{"formula": "Zn4Ag2NiYb2", "sg": "Cm, #8", "xc": "PET-OMat, quasi-harmonic to first order (on a structure that the potential relaxed and DFT didn't)", "mean linear thermal expansivity at 300 K calculated with a machine-learned force field (MLFF) [×10⁻⁶ K⁻¹]": 18.7, "average Grüneisen parameter at 300 K from a machine-learning potential": 2.09}